Computed values

According to r2SCAN with spin–orbit coupling, C7H4FO5PZn2 in No. 14 has a valence spin splitting of 0.00 meV, a valence spin splitting coefficient α of 0.00 eV Å, a conduction spin splitting of 0.00 meV and a conduction spin splitting coefficient α of 0.00 eV Å.
According to r2SCAN with spin–orbit coupling, LiBaScSe3 in Cmcm has a valence spin splitting of 0.00 meV, a valence spin splitting coefficient α of 0.00 eV Å, a conduction spin splitting of 0.00 meV and a conduction spin splitting coefficient α of 0.00 eV Å.